| Crystal | Case | Method | Remark | Electric quadrupole coupling constant C_Q of the O-17 nucleus [MHz] |
|---|---|---|---|---|
| InGaZnO4 (amorphous) | O atom (bonded to 2 In and 1 Ga; 2.71 Å from the defect) at an O vacancy holding one H (charge +1; as H on metal; the missing O was bonded to 3 In and 1 Zn; nearest metals In at 2.1 Å, In at 2.3 Å, In at 2.4 Å, Zn at 2.4 Å and Zn at 3.0 Å) | LAK on r2SCAN geometries | such values missed their lab check; a learned potential made the glass | 2.72 |